Simulation summary

Q: What does r²SCAN with HSE06 band edges give for a strontium-on-samarium antisite defect in double perovskite Sr2SmSbO6 (at the defect's most favorable μ limit)?
A: The formation energy at the VBM for charge state +1 is 1.18 eV, the formation energy at the VBM for charge state 0 is 1.23 eV and the formation energy at the VBM for charge state -1 is 2.37 eV.

Task: estimate the r²SCAN+rVV10 with HSE06 band edges result for interstitial Li in alpha-Mg3Bi2 (P-3m1) (in the growth that favours it most).
Answer: formation energy at the VBM for charge state +1 0.30 eV and formation energy at the VBM for charge state 0 0.54 eV

Task: estimate the r²SCAN with HSE06 band edges result for a fluorine substitutional on oxygen in Ag2Ta4O11 (R-3c) (36f (0.03, 0.28, 0.53), at equilibrium with the competing phases the host would decompose into) (remark: further charges may be stable).
Answer: formation energy at the VBM for charge state +1 -1.52 eV and formation energy at the VBM for charge state 0 2.61 eV

Task: estimate the r²SCAN+rVV10 with HSE06 band edges result for a phosphorus substitutional on silicon in Si2SeS3 (Cm) (at the defect's most favorable μ limit).
Answer: formation energy at the VBM for charge state +1 -0.40 eV, formation energy at the VBM for charge state 0 1.32 eV and formation energy at the VBM for charge state -1 3.50 eV

Q: What does r²SCAN with HSE06 band edges give for a missing fluorine atom in orthorhombic KCaF3 (Pnma) (4c site at fractional coordinates (0.47, 0.25, 0.58), growth optimized for forming this defect)?
A: The formation energy at the VBM for charge state +1 is -5.86 eV, the formation energy at the VBM for charge state 0 is 0.99 eV and the formation energy at the VBM for charge state -1 is 9.43 eV.

Q: What does r²SCAN+rVV10 with HSE06 band edges give for Li on Mg's site in MgAl2Se4 (R-3m) (in the growth that favours it most) (remark: further charges may be stable)?
A: The formation energy at the VBM for charge state 0 is 1.06 eV and the formation energy at the VBM for charge state -1 is 1.70 eV.

Q: What does r²SCAN with HSE06 band edges give for a nitrogen-on-aluminum antisite defect in wurtzite AlN (P63mc) (at the defect's most favorable μ limit) (remark: further charges may be stable)?
A: The formation energy at the VBM for charge state +2 is 5.66 eV, the formation energy at the VBM for charge state +1 is 6.94 eV, the formation energy at the VBM for charge state 0 is 9.43 eV, the formation energy at the VBM for charge state -1 is 12.21 eV, the formation energy at the VBM for charge state -2 is 16.07 eV and the formation energy at the VBM for charge state -3 is 19.76 eV.

Q: What does r²SCAN with HSE06 band edges give for hydrogen at an interstitial site in ThNF (R-3m) (at the defect's most favorable μ limit) (remark: further charges may be stable)?
A: The formation energy at the VBM for charge state +1 is -0.36 eV and the formation energy at the VBM for charge state -1 is 2.98 eV.

Task: estimate the r²SCAN with HSE06 band edges result for a scandium-on-lithium antisite defect in LiScO2 (I41/amd) (at the defect's most favorable μ limit) (remark: further charges may be stable).
Answer: formation energy at the VBM for charge state +2 -8.66 eV, formation energy at the VBM for charge state +1 -3.84 eV and formation energy at the VBM for charge state 0 1.30 eV

Q: What does r²SCAN with HSE06 band edges give for a phosphorus substitutional on sulfur in Cu4Zr7S16 (R3m) (9b (0.17 0.83 0.26), allowed μ_i giving the lowest defect E_form)?
A: The formation energy at the VBM for charge state +1 is 0.81 eV, the formation energy at the VBM for charge state 0 is 1.50 eV and the formation energy at the VBM for charge state -1 is 2.27 eV.

Task: estimate the r²SCAN with HSE06 band edges result for I on Te's site in RuAsTe (P21/c) (in the growth that favours it most) (remark: further charges may be stable).
Answer: formation energy at the VBM for charge state +1 0.46 eV and formation energy at the VBM for charge state 0 2.08 eV

Task: estimate the r²SCAN+rVV10 with HSE06 band edges result for an antimony interstitial in Ba2ZnSb2 (Ibam) (at the defect's most favorable μ limit).
Answer: formation energy at the VBM for charge state +1 1.32 eV

Q: What does r²SCAN with HSE06 band edges give for a missing oxygen atom in zircon-type LaVO4 (at the defect's most favorable μ limit) (remark: further charges may be stable)?
A: The formation energy at the VBM for charge state +1 is -1.22 eV and the formation energy at the VBM for charge state 0 is 2.33 eV.

Task: estimate the r²SCAN with HSE06 band edges result for I on Te's site in Nb3Sb2Te5 (I-43m) (site 12d at 0.25 0.5 0, in the growth that favours it most).
Answer: formation energy at the VBM for charge state +1 0.78 eV and formation energy at the VBM for charge state 0 2.02 eV

Q: What does r²SCAN+rVV10 with HSE06 band edges give for a missing magnesium atom in MgHg2Se3 (Imm2) (at the defect's most favorable μ limit) (remark: further charges may be stable)?
A: The formation energy at the VBM for charge state +4 is 0.35 eV, the formation energy at the VBM for charge state +3 is 0.82 eV, the formation energy at the VBM for charge state +2 is 0.63 eV, the formation energy at the VBM for charge state +1 is 1.53 eV, the formation energy at the VBM for charge state 0 is 1.52 eV and the formation energy at the VBM for charge state -2 is 2.50 eV.

Q: What does r²SCAN+rVV10 with HSE06 band edges give for a missing tin atom in Cu2CdSnTe2S2 (Fmm2) (at the defect's most favorable μ limit)?
A: The formation energy at the VBM for charge state +2 is 2.05 eV, the formation energy at the VBM for charge state +1 is 2.17 eV, the formation energy at the VBM for charge state 0 is 2.34 eV, the formation energy at the VBM for charge state -1 is 3.08 eV and the formation energy at the VBM for charge state -3 is 3.72 eV.